DFT results

amorphous InGaZnO4 of low density (4.75 g/cm³), Zn atom (bonded to 4 O; 2.59 Å from the defect) at interstitial H (charge +1; as a hydroxyl; nearest metals Ga at 2.4 Å, Zn at 2.6 Å, Ga at 3.2 Å, In at 3.2 Å and Ga at 3.4 Å) by r2SCAN (remark: not checked against measurements; a learned potential made the glass; includes a lasting rearrangement of the glass; without the cell's charged background, about 0.2 eV higher per unit of positive charge; with the core hole its sign may differ) → initial-state Zn 1s binding energy relative to the average for zinc in the defect-free film -0.52 eV, defect-induced initial-state shift in the Zn 1s binding energy of the same atom 0.12 eV